{"formula": "anatase TiO2", "sg": "I41/amd, No. 141", "case": "Ni on the Ti site", "xc": "DFT-HSE06", "remark": "this charge state isn't settled", "displacement of the Ni atom from the lattice site (charge +4) [Å]": 0.39}